With transition-state theory on rev-vdW-DF2//r²SCAN+rVV10 (no better than guessing on published processes), we obtain for the initial uptake of (2,4-dimethylpentadienyl)(ethylcyclopentadienyl)ruthenium after the inhibitor butanal (100 Pa; a layer with a one-molecule gap in each cell wherever it stays) on clean Ru(0001) vs. amorphous SiO₂ with 4.1 OH/nm² (precursor pressure at the surface 10 Pa) (remark: this method missed its lab check on sticking probabilities; first steps on ideal surfaces, not a film's selectivity; one patch of a glass that a learned potential made; the slab has a lower form; this approach missed its lab check on selectivity; uptake on Ru(0001) may be too high; uptake on SiO2 is rough) a log10 of the ratio of the uptake rate on Ru(0001) to that on SiO₂ at 250 °C of 4.0 and a log10 of the ratio of the uptake rate on Ru(0001) to that on SiO₂ at 350 °C of 2.4.